Calculated properties

Task: estimate the r²SCAN result for BaLaNi2P2 (P63/mmc).
Answer: magnetic moment per atom 0.00 μB/atom

Q: What does HSE give for CuCd2GaTe4 (I-42m)?
A: The magnetic moment per atom is 0.00 μB/atom.